DFT results

NbNiPt [C2/c], (001) in-plane biaxial strain of +4.5% by PET-MAD-S 1.6 (machine-learned potential) => atomic volume 15 Å^3/atom
Mg3CdTeS3 [R3m], uniaxially strained by +0.5% along [11-20] by PBEsol => atomic volume 25 Å^3/atom
CaMg5P4 [P-3m1] by HSE06 => atomic volume 20 Å^3/atom
PdNi [Pm-3m] by HSE06 => atomic volume 13 Å^3/atom